First-principles data

[DFT (PBEsol)] Be3MgSe4 in No. 215: bulk elastic modulus = 70 GPa
[DFT-LDA] NbVW2 in Fm-3m: bulk elastic modulus = 266 GPa
[DFT (PBEsol)] PdTiZr in No. 63: bulk elastic modulus = 142 GPa
[DFT (PBEsol)] Be2SiGeP3Sb in No. 1: bulk elastic modulus = 83 GPa
[PET-MAD-S 1.6 (machine-learned potential)] AlGa2B3N2Sb4 in No. 8: bulk elastic modulus = 81 GPa
[DFT (PBEsol)] CdCu2SiS2Te2 in No. 5: bulk elastic modulus = 69 GPa
[DFT-LDA] Pb6STe5 in P-3m1: bulk elastic modulus = 51 GPa
[PET-OMat-S+D3(BJ) (machine-learned potential)] Pt2Sn2S6TeSe in No. 8 (remark: doubtful: it relaxed to a cell whose proportions differ from the given one's by over 8%): bulk elastic modulus = 48 GPa
[DFT (PBEsol)] ordered NbAs0.25P0.75 in No. 8: bulk elastic modulus = 196 GPa
[DFT (PBEsol)] In6Sr4O12Te in No. 217: bulk elastic modulus = 62 GPa
[DFT-LDA] ordered Sn0.5Ge0.5Se2 in No. 12: bulk elastic modulus = 40 GPa
[EAM (force field)] Ni2Pd3Mg in No. 164: bulk elastic modulus = 128 GPa
[DFT (PBEsol)] ordered AlAs0.875Sb0.125 in No. 115: bulk elastic modulus = 69 GPa
[HSE06 hybrid DFT] ordered TiSi0.5Ge0.5 in No. 10: bulk elastic modulus = 130 GPa
[PET-OMat-S (machine-learned potential)] Rh2TaMg in No. 139: bulk elastic modulus = 185 GPa
[PET-OMAD-S (machine-learned potential)] CdCa4Te5 in No. 139: bulk elastic modulus = 39 GPa
[HSE12s+SOC] Cs2PtS2 in Immm: bulk elastic modulus = 35 GPa
[DFT (PBEsol)] PbGeO4 in No. 119: bulk elastic modulus = 135 GPa
[PET-OMat-S (machine-learned potential)] Li2MgIr3Ni3Ga3 in Imm2: bulk elastic modulus = 152 GPa
[PET-OMat-S+D3(BJ) (machine-learned potential)] ordered Cd0.8Zn0.2S in No. 119: bulk elastic modulus = 62 GPa
[SevenNet-0 (machine-learned potential)] CdCaSr4O6 in No. 12: bulk elastic modulus = 89 GPa
[EAM (force field)] PdNiZr4 in No. 123: bulk elastic modulus = 119 GPa
[DFT (PBEsol)] In2Au2ZrScMg2 in No. 115: bulk elastic modulus = 92 GPa
[GFN1-xTB (tight binding)] Mo3S4SeTe in No. 8 (remark: doubtful: it relaxed to a cell whose proportions differ from the given one's by over 8%): bulk elastic modulus = 63 GPa
[DFT-LDA] PtPdSi in No. 216: bulk elastic modulus = 223 GPa
[DFT (PBEsol)] CuAgZr2 in No. 99: bulk elastic modulus = 124 GPa
[SevenNet-0 (machine-learned potential)] Na2SiSO6 in No. 146: bulk elastic modulus = 112 GPa
[HSE06+D3(BJ)] In2Sb2SeSTe4 in P2/m: bulk elastic modulus = 45 GPa
[GFN1-xTB (tight binding)] HfSi4C5 in No. 156 (remark: doubtful: the cell is unstable against strain in DFT): bulk elastic modulus = 170 GPa
[DFT (PBEsol)] Mo2WTa2C5 in No. 156: bulk elastic modulus = 352 GPa
[HSEsol] Sn3Ag2Ca in No. 191: bulk elastic modulus = 60 GPa
[MACE-MPA-0 (machine-learned potential)] VTiSi2C4 in P3m1: bulk elastic modulus = 164 GPa